DFT results

Q: What does PET-MAD-S 1.6 (machine-learned potential) give for SrTiF6 (Fm-3m, No. 225)?
A: The shear modulus (Hill average) is 16.95 GPa, the Young's modulus (Hill average) is 46.25 GPa, the elastic constant C11 is 143.2 GPa, the elastic constant C12 is 13.55 GPa, the elastic constant C44 is 3.62 GPa and the Poisson's ratio (Hill average) is 0.364.

Task: estimate the DFT-HSE06 result for a neutral V_Co center (site 1 of 2) in Fe3Co4 (R-3m, No. 166) (28-site supercell).
Answer: density of states within about 0.4 eV of the Fermi level 0.238 states/eV per atom, spin polarisation near the Fermi level -21.14 %, net spin moment of the cell 63.64 μB and largest spin moment on one atom 3.256 μB

Task: estimate the PET-MAD-S 1.6 (machine-learned potential) result for Sc2SbSe (Pmmn, No. 59).
Answer: lowest optical phonon at the zone centre (negative if imaginary) 74.36 cm⁻¹

Task: estimate the PET-MAD-S 1.6 (machine-learned potential) result for La8AgGa2 (C2/m, No. 12).
Answer: volume 30.4 Å³ per atom

Q: What does PET-MAD-S 1.6 (machine-learned potential) give for a neutral V_Hg center (site 2 of 3) in Hg3Zn3SeTe5 (Pm, No. 6) (24-atom cell, chemical potentials of the pure elements)?
A: The formation energy is 1.51 eV.

Q: What does DFT-r2SCAN give for a neutral V_Si center (11-fold site) in Fe2Si3 (P-3m1, No. 164) (30-site supercell)?
A: The mean outward shift of the defect site's first shell of neighbours is -0.010 Å and the largest shift of a host atom is 0.124 Å.

Task: estimate the MACE-MPA-0 (machine-learned potential) result for HfZr2ZnO (Cmc21, No. 36).
Answer: volume 16.9 Å³ per atom

Q: What does N12 give for a Cd_Ga center in Sr3Ga3Si2SbO14 (P321, No. 150) (with 16.7% cadmium)?
A: The net spin moment of the cell is 1 μB and the largest spin moment on one atom is 0.201 μB.

Q: What does DFT-r2SCAN give for Ag2CdHg3Al2S8 (C2, No. 5)?
A: The volume is 23.7 Å³ per atom.

Task: estimate the DFT-PBEsol result for an I_Se center (site 2 of 3) in La3AgSnSe7 (P63, No. 173) (1-in-14 replacement) (remark: doubtful: the moment doesn't fit the electron count, so bands are partly filled on this k-mesh).
Answer: net spin moment of the cell 0.663 μB and largest spin moment on one atom 0.100 μB

Q: What does DFT-PBEsol give for Zn substituting for Ni (site 2 of 3) in Fe3Ni5 (Cmmm) (1 in 20)?
A: The density of states within about 0.4 eV of the Fermi level is 0.877 states/eV per atom, the spin polarisation near the Fermi level is -49.51 %, the net spin moment of the cell is 43.44 μB and the largest spin moment on one atom is 2.740 μB.

Task: estimate the HLE17 result for AuCu I.
Answer: calculated band gap 0.00 eV